Computed values

| Compound | Symmetry | Case | Method | Remark | Result |
|---|---|---|---|---|---|
| ordered Zr0.25Ti0.75O2 | P2/m | - | HSE06 hybrid DFT | - | calculated band gap 3.52 eV |
| Al5P4Bi | I-4 | - | PET-OMat-S (machine-learned potential) | - | formation energy -0.44 eV/atom |
| InGa7P8 | P3m1 | - | DFT (PBE) | - | calculated smallest direct gap 1.018 eV |
| In2AlGaS6 | P1 | - | r2SCAN meta-GGA | - | electron effective mass 0.30 m_e |
| HfIr2TiO8 | Pm | at 8 GPa | MACE-MPA-0 (machine-learned potential) | - | volume 11.0 Å³/atom |
| FeSn2 | Fmmm | - | r2SCAN meta-GGA | - | magnetic moment 0.00 μB/atom |
| Ni4PbP10 | R3m | - | DFT (PBE) | - | largest spin moment on one atom 0.000 μB |
| antiperovskite Fe3PdN | - | - | DFT (PBEsol) | - | elastic constant C44 88.67 GPa; largest spin moment on one atom 2.500 μB; Poisson's ratio (Hill average) 0.303; longitudinal speed of sound in a polycrystal 6.303 km/s; transverse speed of sound in a polycrystal 3.352 km/s; elastic Debye temperature 501.8 K |
| SrAg2BiP | I4mm | - | PET-OMat-S (machine-learned potential) | - | formation energy -0.34 eV/atom |
| NaAgS | Pnma | at 4 GPa | DFT-LDA | - | calculated band gap 0.23 eV |
| pyrochlore indium germanate | - | +0.5% biaxial strain in the (110) plane | r2SCAN meta-GGA | - | density 6.967 g/cm³; mean distance to the nearest neighbour 1.946 Å; shortest distance from In to its first shell of neighbours 2.109 Å; longest distance from In to its first shell of neighbours 2.115 Å; strain normal to the (110) plane -0.468 % |
| AuPdCo2Ge4 | Pm | - | DFT (PBE) | - | calculated band gap 0.00 eV |
| ordered WS1.25Se0.75 | Cm | Cm order with 40% unlike pairs | PBE+D3(BJ) | - | density 8.565 g/cm³; mean distance to the nearest neighbour 2.439 Å; lattice constant a 25.38 Å; lattice constant b 3.200 Å; lattice constant c 5.540 Å; β of the conventional cell 102.6 ° |
| TaMoSe2Te2 | P3m1 | -1.2% biaxial strain in the (0001) plane | rev-vdW-DF2 | - | strain normal to the (0001) plane 0.448 % |
| Nb2AsP | Imm2 | -1% uniaxial strain along [100] | MACE-MPA-0 (machine-learned potential) | without LO-TO splitting | highest zone-center phonon 295 cm-1 |
| BaCaTi2O6 | Amm2 | -1% biaxial strain in the (001) plane | DFT (PBE) | - | hole mass (harmonic mean over directions) 1.313 m_e; energy relative to the unstrained cell 2.875 meV/atom; mean in-plane stress, positive in tension -3.379 GPa |